{"formula": "CH₃I(ads) on Ru(0001)", "xc": "rev-vdW-DF2", "d(I_ads–Ru_surf), shortest [Å]": 2.70, "maximum C-H bond length within the adsorbate [Å]": 1.10, "d(C–I) in the adsorbate [Å]": 2.24}